Simulation summary

At the r²SCAN+rVV10//rev-vdW-DF2 level, the reaction CH2C(C)C(CH2)CH2* + O* → CH2C(C)C(CH)CH2* + OH* on the Ru(10-15) surface (remark: the same calculation in rev-vdW-DF2 missed its lab check) shows an activation barrier from the separately adsorbed reactants of 1.77 eV. According to ωB97M-V//r²SCAN+rVV10, Hf(OiPr)4 adsorbed on dried amorphous SiO2, with strained, exposed Si and 1.4 free OH per nm² (coverage 0.34 per nm², intact) (remark: the same calculation in r2SCAN+rVV10 missed its lab check; one small patch, and a learned potential made the glass; counts from the monomer, though the vapour can be largely dimers; the surface is metastable, as it has a lower form; at best metastable, as a reacted form is lower in r2SCAN+rVV10) has an adsorption energy (negative if bound) of -3.60 eV.